Computed values

According to r²SCAN, N migration by the interstitial mechanism in rutile SnO2 (space group P42/mnm) (path: the lowest for long-range travel along one line, charge +1) (remark: a change of spin could lower the barrier; a rival form or path lies close; the supercell may bias an open shell's anisotropy; not checked against measurements) has a biaxial strain sensitivity of the activation energy for migration, (001) plane, tension positive of 4 meV/%, a (∂Em/∂ε)_min over orientations, uniaxial stress along [100], tension positive of -10 meV/% and a max. dE_m/dε over orientations (uniaxial stress ∥ [100], tensile ε > 0) of 11 meV/%.
At the HSE level, interstitial nickel diffusion in zircon-type HfSiO4 (path: the lowest for long-range travel along one line, charge +2) (remark: the supercell may bias an open shell's anisotropy; not checked against measurements) shows a biaxial strain sensitivity of the activation energy for migration, (001) plane, tension positive of -93 meV/% and a strain coefficient of the migration energy under uniaxial tension along [100] of -44 meV/%.